Calculated properties

We ran r²SCAN on HSE06 geometries on the H–vacancy complex (H(i)–v(Si)) in zinc-blende SiC (3C polytype, -1 charge state, S = 1, approximately C_3v symmetry) (remark: such values missed their lab check; not corrected for spin contamination) and found that its zero-field splitting D (spin-spin part only) is 2003 MHz and its size of the zero-field splitting E (spin-spin part only) is 0.00 MHz.